Calculated properties

Task: estimate the HSE06-D3(BJ)//r2SCAN+rVV10 result for the reaction O-AlMe(OiPr)* + H2O → O-Al(OH)(OiPr)* + CH4 (co-reactant's ligand exchange; following O-H* + AlMe2(OiPr) → O-AlMe(OiPr)* + CH4; the grafted Al is bonded to two O and one OH of the surface) on hydroxylated monoclinic-phase ZrO2(001) at 7.5 bridging OH per nm² (simulation box cross-sectional area: 1.07 nm2).
Answer: calculated gap between the highest occupied and lowest unoccupied levels of the unreacted thin slab (surface states included) 4.76 eV, slab HOMO energy vs. vacuum before reaction -7.08 eV, lowest unoccupied energy level of the starting slab with respect to vacuum -2.31 eV, calculated thin-slab band gap with surface states for the product surface after any gaseous product has desorbed 5.46 eV, highest occupied level of the slab relative to the vacuum level after the reaction and removal of any gaseous product -7.22 eV and energy of the slab's lowest unoccupied state relative to the vacuum level after reaction and removal of any gas-phase product -1.76 eV

Q: What does HSE06 on r2SCAN geometries give for the O atom (of those within 4 Å) whose 1s level changes most at an O vacancy holding one H (charge -1; with two electrons trapped on metals) in amorphous In-Zn oxide (In:Zn = 1:1) (remark: such values missed their lab check; a learned potential made the glass; most sites may ionize in a larger cell; some sites aren't minima in HSE06; most sites are probably less stable than at charge +1)?
A: The mean abs(C_Q) of ¹⁷O bonded to 1 In and 3 Zn (4 sites) is 2.97 MHz.

Q: What does DD-r2SCAN give for the gallium–carbon complex (Ga_Si–C_O) in α-quartz O2Si (ground-state configuration in each charge state) (remark: the pair may not be bound; depends on the cell's size; not checked against measurements)?
A: The pressure coefficient of the (-1/-2) transition level relative to the valence band maximum is -135 meV/GPa and the pressure dependence of the (-1/-2) level depth below EC, d(EC − ET)/dP is 264 meV/GPa.

Q: What does PBEsol on HSE06 geometries give for the calcium–carbon complex (Ca_Hf–C_O) in m-HfO2 (charge -1, spin 1/2, on the O site with 3 Hf at a mean 2.08 Å, about C1 symmetry, nucleus: Hf with 6 O at 2.03 to 2.28 Å and 1 C at 2.22 Å, 2.22 Å from the atom with the most spin) (remark: the isotropic part lacks core polarization)?
A: The isotropic component of the ¹⁷⁷Hf hyperfine tensor is -14.6 MHz and the ¹⁷⁷Hf anisotropic hyperfine parameter b (A∥ = a + 2b) is 1.45 MHz.

Q: What does HSE06 give for zinc-site iridium (Ir_Zn) in ordered Mg0.125Zn0.875Se (F-43m) (alloy with ordered site occupancy, 4b crystallographic site with 4 adjacent selenium atoms, 2.47 Å away on average) (remark: a charge may not be stable)?
A: The q_max (stable charge states) is 2 e.

Q: What does PBE0-D3(BJ)//ωB97X-D3(BJ) (ωB97X-V for some structures) give for the gas-phase reaction MoO2Br2 + Si(OH)3(Si(OH)3) → MoO2(Si(OH)3)Br + SiBr(OH)3 (second reactant: a molecular model of an oxygen vacancy, which is an Si-Si bond; surface modeled: silica) (remark: not checked against measurements; another of the model's groups binds in the highest saddle, which may lie too low; a far lower saddle may exist)?
A: The 298 K activation enthalpy for the singlet channel measured from the separated-reactant asymptote is 81.2 kJ/mol.

Q: What does LAK on r2SCAN geometries give for an O atom (bonded to 2 In and 3 Zn at 1.99 to 2.29 Å) in amorphous indium-zinc oxide (1:2 In:Zn) (melt-quench model no. 4, without defects) (remark: such values missed their lab check; a learned potential made the glass)?
A: The oxygen-17 quadrupolar coupling C_Q is -2.46 MHz.

Q: What does LC-ωPBE-D3(BJ)/SMD//B3LYP-D4 with no outer waters give for the aqueous conversion of [Zr(C2H4NO2)(OH)2(H2O)3]⁺ (pentagonal bipyramidal, singlet, ligand bound by 1 amine N and 1 carboxyl O) to [Zr(C2H5NO2)(OH)3(H2O)]⁺ (octahedral, singlet, ligand bound by 2 carboxyl O, protonated at amine N) (balanced by liquid water; ligand, in any protonation state: glycinate) (remark: not checked against measurements)?
A: The ΔG° at 25 °C is 2.7 kJ/mol.

Task: estimate the RPBE//rev-vdW-DF2 result for CHNH2 adsorbed on the Al/Cu-terminated (101) surface of θ-CuAl2 (remark: the same calculation in rev-vdW-DF2 missed its lab check).
Answer: E_f [CH4(g)/NH3(g)/H2(g) reference] 2.05 eV

Task: estimate the PBEsol result for Sn at the coincidence interface of Ir(111) with Ta-terminated WC-type TaN(0001) (one solute atom per 1.02 nm², matched at 16:13 surface cells, rotated by 13.9°, TaN strained by 2.7% and 2.7%) (remark: the same calculation in r2SCAN missed its lab check; an idealized interface, with no sites tried inside the TaN; the conductor would break within itself first).
Answer: free-surface minus interface segregation energy per solute atom (Rice-Wang, negative = embrittling), with the solute on the TaN fracture surface -1.37 eV

Task: estimate the HISS result for carbon-site boron (B_C) in 3C-CSi (spin state with total moment 2 μB for defect charge +1 and 1 μB for defect charge 0) (remark: such values missed their lab check).
Answer: FWHM at 0 K of the luminescence from electron capture by a centre of charge +1 0.47 eV

Q: What does r²SCAN give for the nitrogen–phosphorus complex (N_i–P_N) in wurtzite GaN (charge +1, C1 symmetry, atom: the defect's N, with 4 Ga as neighbours)?
A: The maximum eigenvalue of the atom's 3×3 on-site Hessian block (all other atoms frozen) is 25.5 eV/Å², the self-force constant along the middle principal axis with the rest of the lattice frozen is 19.1 eV/Å² and the lowest eigenvalue of the single-atom Hessian (all other atoms frozen) is 16.2 eV/Å².

Task: estimate the r²SCAN result for CoSi2(111) (Si-terminated)/β-Si3N4(0001) CSL interface with Ni in place of Co (0.49 nm² of interface per solute atom, surface cell ratio 4:1, relative rotation 0°, residual Si3N4 strain -1.2% / -1.2%) (remark: not checked against measurements; an idealized interface, with no sites tried inside the Si3N4; depends on the coverage, as the cell is narrow).
Answer: minimum segregation energy over all sites, relative to a substitutional site in bulk CoSi2 (negative if bound) -0.16 eV

Q: What does binary-encounter-Bethe (BEB) theory on G0W0 levels//ωB97X-D3(BJ) give for gaseous GaH2(NMe2) (name: (dimethylamido)dihydridogallium) (remark: this method missed its lab check)?
A: The total electron ionization (EI) cross-section maximum is 12.5 Å².

Task: estimate the optB86b-vdW on r2SCAN geometries result for Os migration by the vacancy mechanism in TiSi2 (Fddd) (on Ti's site, paired with a vacancy of Ti, axes a < b < c) (remark: not checked against measurements; activation energies built on it missed their lab check).
Answer: migration barrier Em (∥ [011]) 4.27 eV, upper bound on the migration barrier for three-dimensional diffusion 4.62 eV and maximum saddle-point energy of the dopant-moving jumps, with the lowest dopant–vacancy pair as zero 4.27 eV

Q: What does PBE0-D3(BJ)//ωB97X-D3(BJ) give for the pre-reaction complex for the gas-phase abstraction reaction Zn(C2H5)2 + NH2 → Zn(CH3CH)(C2H5) + NH3 (S = 1/2) (remark: not checked against measurements)?
A: The 298 K enthalpy referenced to the isolated reactants is -95.2 kJ/mol.

Task: estimate the binary-encounter-Bethe (BEB) theory on G0W0 levels//ωB97X-D3(BJ) result for gaseous CoOBr2 (name: dibromooxocobalt) (remark: not checked against measurements).
Answer: electron-impact total ionization cross section (TICS) at 100 eV 12.1 Å², electron-impact total ionization cross section (TICS) at 200 eV 10.0 Å², electron-impact total ionization cross section (TICS) at 500 eV 6.20 Å² and electron-impact total ionization cross section (TICS) at 1000 eV 3.85 Å²

Q: What does RPBE//r2SCAN+rVV10 give for the removal of one surface atom as Cu(g) on initially clean Cu(100) after adsorption of 7.9 S atoms per nm² (periodic surface cell, 1.01 nm² in area) (remark: not checked against measurements; an upper bound)?
A: The energy required for removal at the least strongly held site found, any ligands being taken from the surface is 3.54 eV.

Q: What does binary-encounter-Bethe (BEB) theory on G0W0 levels//ωB97X-D3(BJ) give for gaseous Mo(C4H6) (name: (butadiene)molybdenum) (remark: not checked against measurements; a ground state's spin is unsure)?
A: The Maxwellian electron-impact ionization rate coefficient at Te = 2 eV is 2.9e-15 m³/s, the Maxwellian electron-impact ionization rate coefficient at Te = 3 eV is 1.3e-14 m³/s, the Maxwellian electron-impact ionization rate coefficient at Te = 5 eV is 5.2e-14 m³/s and the Maxwellian electron-impact ionization rate coefficient at Te = 10 eV is 1.9e-13 m³/s.

Q: What does PBE0-D3(BJ) on r2SCAN+rVV10 geometries give for one Ar atom in a-HfAl2O5 (min.-energy site, 1 cell, d(center–nearest atom) = 2.03 Å in pristine glass, min. contact d(Ar···O) = 2.67 Å) (remark: not checked against measurements; a learned potential made the glass; bonds of the glass change)?
A: The solution energy (relative to the free gas, negative if bound) is 1.51 eV.

Q: What does r2SCAN+rVV10 give for a C atom (in C2H5; bonded to 2 H and C, and to Ge of the surface) of reacted AlEt3 (split into C4H10Al (on Ge) and C2H5 (on Ge)) on bare Ge(100), with buckled dimers (p(2×2)) (coverage 0.78 per nm²) (remark: other products may be lower)?
A: The C-H bond distance is 1.09 angstrom, the length of the C–C bond is 1.52 angstrom, the d(C–Ge_surf) is 1.98 angstrom and the height above the topmost non-hydrogen atom of the adsorbate-free surface is 1.5 angstrom.

Q: What does G0W0@ωB97X-D3(BJ)//ωB97X-D3(BJ) give for gaseous SnCl3(NEtMe) (name: trichloro(ethylmethylamido)tin) (remark: not checked against measurements)?
A: The binding energy of the occupied level numbered 14 from the HOMO, degenerate sets counted once is 20.3 eV, the binding energy of the occupied level numbered 15 from the HOMO, degenerate sets counted once is 22.0 eV, the binding energy of the occupied level numbered 16 from the HOMO, degenerate sets counted once is 24.6 eV, the binding energy of the occupied level numbered 17 from the HOMO, degenerate sets counted once is 24.9 eV, the binding energy of the occupied level numbered 18 from the HOMO, degenerate sets counted once is 25.6 eV and the binding energy of the occupied level numbered 19 from the HOMO, degenerate sets counted once is 28.1 eV.

Task: estimate the RPBE//rev-vdW-DF2 result for the SiH2Cl–H bond-breaking step SiH3Cl* → SiH2Cl* + H* on Si-terminated TaSi2(10-12) with 3.9 N(CH3)2 nm⁻² preadsorbed (slab area 1.53 × 10⁻¹⁴ cm² per cell) (remark: not checked against measurements; a pose with a barely broken bond is lower; an adsorbed state may be short-lived; the surface itself rearranges; the layer rearranges into a higher form than its reference, and a lower one may exist).
Answer: reaction energy for separately adsorbed reactants and products 0.17 eV

Q: What does r²SCAN give for aluminum-site magnesium (Mg_Al) in rhombohedral AlLaO3 (R-3c)?
A: The nearest-neighbour distance dNN of Mg (neighbour: O), charge 0 is 1.98 angstrom, the distance of the Mg atom from the lattice site, charge 0 is 0.02 angstrom, the nearest-neighbour distance dNN of Mg (neighbour: O), charge -1 is 1.99 angstrom and the distance of the Mg atom from the lattice site, charge -1 is 0.00 angstrom.